First-principles data

## InCu2LaBa2O7 (Pmm2)
DFT-PBE results
formation enthalpy: -2.01 eV atom⁻¹

## wurtzite cadmium sulfide, +2.25% shear strain between [11-20] and [0001]
DFT (LDA) results
lowest Γ-point phonon frequency excluding acoustic modes (imaginary reported as negative): 42.03 1/cm

## B3 beryllium sulfide
DFT-PBE results
isotropic shear modulus μ (Hill approximation): 66.29 GPa
polycrystalline Young's modulus (Hill): 160.7 GPa
elastic stiffness constant C11: 157.1 GPa
elastic stiffness constant C12: 60.89 GPa
elastic stiffness constant C44: 82.16 GPa

## PtNa2 (P63/mmc), +0.5% biaxial strain in the (10-10) plane
DFT-PBE results
volume: 21.7 Å³ per atom

## IrTiSi2 (P21/m), +0.75% uniaxial strain along [001]
DFT-PBE results
calculated bandgap: 0.00 eV

## cubic calcium zirconate
MS2 results
effective mass of electrons: 0.52 m0

## MgCd2Se3 (P3m1)
r2SCAN0 results
calculated direct gap E_g,dir: 3.014 eV

## Al2YScO6 (P-3m1), at 5 GPa
DFT-PBEsol results
effective mass of electrons: 0.42 m0

## Na2LiCr4O8 (Pmmn)
DFT-r2SCAN results
magnetization M: 0.73 μB/atom

## matlockite-type BaFBr (P4/nmm), +2.4% uniaxial strain along [110]
DFT-PBE results
strain energy per atom: 2.188 meV atom⁻¹
uniaxial stress (tension positive): 1.079 GPa

## AlGa5PAs5 (P3m1)
GFN1-xTB (tight binding) results
compression modulus: 53 GPa

## Co2GeWO7 (Cm)
DFT-PBE results
remark: doubtful: it includes the strain energy of another functional's geometry
formation enthalpy: -1.40 eV atom⁻¹